Calculated properties

PBEsol ΔSCF on r2SCAN+rVV10 geometries predicts that a surface Ru atom (bonded to H and 9 Ru; level with the adsorbate-free surface's top heavy atom; one of 2 alike) beside the adsorbed product of the step BH3 → BH2* + H* on clean Ru(0001) surface (at a coverage of 0.99/nm²) (remark: its lab check passed, but had no case like this; the product may have lower forms) has a binding energy of the Ru 3d5/2 photoemission line (zero at the Fermi level, calibrated using one measured line) of 279.72 eV and a Ru 3d5/2 binding energy shift relative to the substrate peak of -0.28 eV.